First-principles data

compound & theory & result \\
\hline
CH$_{3}$C(CH$_{2}$)OH on Co(0001) & rev-vdW-DF2 & shortest bond from adsorbate C to surface Co 1.98 Å; longest C-C bond length within the adsorbate 1.50 Å; C-O bond length within the adsorbate 1.44 Å \\
adsorbed CH$_{2}$OH on Al/Co-terminated CoAl(110) & rev-vdW-DF2 & shortest bond from adsorbate C to surface Co 2.00 Å; shortest bond from adsorbate C to surface Al 2.41 Å; shortest bond from adsorbate H to surface Co 1.70 Å; shortest bond from adsorbate O to surface Al 1.99 Å; longest C-H bond length within the adsorbate 1.19 Å; C-O bond length within the adsorbate 1.54 Å \\